First-principles data

Task: estimate the HSE06-D3(BJ)//r²SCAN+rVV10 result for the reaction Zr(PEt3)* + 4 F* → Zr vacancy + ZrF4(PEt3)(g) at a top Zr atom (originally bonded to 6 F) on ZrF4(100) in the β phase (periodic surface cell, 1.54 nm² in area) (remark: not checked against measurements).
Answer: desorption energy of the volatile etch product 4.01 eV